First-principles data

Formula	Symmetry	Case	Theory	Result
LiCuTe2	Cmc21	no spin	r2SCAN+rVV10	formation enthalpy -0.40 eV/atom
Ba₄BiAsO	I4mm, no. 107	-	the RPA on the volume (on PBEsol's orbitals)	equilibrium volume V0 within the random phase approximation (RPA) 35.02 Å³/atom
HfVSi	Pnma, no. 62	-	DFT-r2SCAN	magnetic moment 0.00 μB/atom
Sr5Pd2Pb	I4/mcm	-	DFT-r2SCAN	magnetic moment 0.00 μB/atom